Compound & Case & Method & Remark & Transition-state destabilisation relative to the clean surface, both energies referenced to the gas (positive = less stable) [eV] \\
\hline
reaction Ru(EtCp)(dmpd)* + O* → Ru(CH3C(CH)CHC(CH2)CH3)(EtCp)* + OH* on Ru(0001) precovered with 7.5 O per nm² & 1.59 nm² cell, dmpd: 2,4-dimethylpentadienyl & optB88-vdW//rev-vdW-DF2 & the same calculation in rev-vdW-DF2 missed its lab check on clean surfaces' barriers; the clean surface's cell may differ in width & 0.36 \\
reaction Rh(acac)(CO)2* + O* → Rh(CH3C(O)CHC(CH2)O)(CO)2* + OH* on Rh(111) precovered with 7.6 O per nm² & 1.57 nm² cell, acac: acetylacetonate & optB88-vdW//rev-vdW-DF2 & the same calculation in rev-vdW-DF2 missed its lab check on clean surfaces' barriers; the layer rearranges into a higher form than its reference, and a lower one may exist; the search may have missed a lower arrangement of the layer; the clean surface's cell may differ in width & 2.63 \\
reaction Ir(MeCp)(cod)* → Ir(cod)* + (MeCp)* on Ir(111) precovered with 0.6 (MeCp) per nm² & 1.61 nm² cell, cod: 1,5-cyclooctadiene & RPBE//rev-vdW-DF2 & the saddle is mainly another motion than the bond's breaking; it binds differently on the clean surface; the clean surface's value is doubtful & 0.57 \\
the reaction SiH4* → SiH3* + H* on Mo(110) precovered with 7.1 F per nm² & 1.12 nm² cell & rev-vdW-DF2 & this method missed its lab check on clean surfaces' barriers; the layer rearranges into a higher form than its reference, and a lower one may exist; the clean surface's value is doubtful & 0.66 \\